Q: What does B3LYP give for ordered PbTe0.25S0.25Se0.5 [I4/mmm, tetragonal] (remark: doubtful: it includes the strain energy of another functional's geometry)?
A: The energy of mixing from Pb2SSe and Pb2TeSe in the P4/mmm structure is 6.644 meV/atom.